When rhombohedral GaNiO6Pb2 (R3) is calculated with r2SCAN, the magnetic moment per atom is 0.3 μB per atom.
We ran r2SCAN on rhombohedral BiFe2O6Sc (R3) (spins alternating (0001) planes) and found that its magnetic moment per atom is 0.0 μB per atom.
We ran r2SCAN on CoAgCu3 (R3m) (-3% biaxial strain in the (0001) plane, other dimensions held) and found that its magnetic moment per atom is 0.4 μB per atom.
When tetragonal Fe3MnNi12 (P4/mmm) is calculated with r2SCAN, the magnetic moment per atom is 1.3 μB per atom.
When trigonal Ag4CoCu3 (P3m1) (+0.75% biaxial strain in the (10-10) plane) is calculated with PBEsol, the magnetic moment per atom is 0.2 μB per atom.
We ran BLYP on InMn2Rh3 (P4/mmm) and found that its magnetic moment per atom is 1.4 μB per atom.
When Fe7GaAl4 (P-3m1) is calculated with HISS, the magnetic moment per atom is 1.5 μB per atom.
When trigonal Al3Co4Nb2 (P-3m1) is calculated with r2SCAN, the magnetic moment per atom is 0.6 μB per atom.
We ran PBEsol on monoclinic Au6Fe2Li (C2/m) (on the lattice of Fe2Au6Cu) and found that its magnetic moment per atom is 0.7 μB per atom.
We ran LDA on tetragonal Co3FeMnNi3 (P4mm) (+1.2% biaxial strain in the (001) plane) and found that its magnetic moment per atom is 1.2 μB per atom.
We ran r2SCAN on monoclinic MnSe4Si (C2/m) (on the lattice of TiMnSe4) and found that its magnetic moment per atom is 0.5 μB per atom.
We ran PBEsol on tetragonal MnNbNi2 (I4/mmm) (spins parallel) and found that its magnetic moment per atom is 0.6 μB per atom.
When L12 Mn3Ge (Pm-3m) (-0.8% biaxial strain in the (111) plane) is calculated with PBEsol, the magnetic moment per atom is 1.2 μB per atom. In experiments on unstrained Mn3Ge (D0_22, I4/mmm), the saturation moment per atom is 0.23 μB (298 K, composition Mn3.4Ge).
When tetragonal Ag2CoI4 (P-42m) (spins 120° spiral) is calculated with rVV10, the magnetic moment per atom is 0.0 μB per atom.
We ran mBJ on tetragonal CuMnRbTe2 (I-4m2) (-2.4% uniaxial strain along [001]) and found that its magnetic moment per atom is 1.0 μB per atom.
When monoclinic CmS2 (P2_1/m) (+1.6% uniaxial strain along [001], other dimensions held) is calculated with HSE06, the magnetic moment per atom is 0.0 μB per atom.
When YbMnIn5 (P4/mmm) is calculated with v2-sregTM (remark: 4f moments left out), the magnetic moment per atom is 0.5 μB per atom.
We ran PBEsol on trigonal BiCl6CoRb (P312) (spins ferromagnetic) and found that its magnetic moment per atom is 0.3 μB per atom.
We ran LDA on rhombohedral La2NiO6V (R-3) (at 1.5 GPa) and found that its magnetic moment per atom is 0.1 μB per atom.
We ran PBEsol on rhombohedral CsNdO2 (R-3m) and found that its magnetic moment per atom is 0.8 μB per atom.
When Fe2Co3Ge (P-3m1) is calculated with PBEsol, the magnetic moment per atom is 1.6 μB per atom.
When Mn2Cl2BrI (R3m) is calculated with HSE06, the magnetic moment per atom is 1.7 μB per atom.
When rhombohedral F6NiPb (R-3) is calculated with SCAN, the magnetic moment per atom is 0.2 μB per atom.
We ran HSE06 on tetragonal Fe6GaTl (P4/mmm) (-1.5% biaxial strain in the (001) plane) and found that its magnetic moment per atom is 2.1 μB per atom.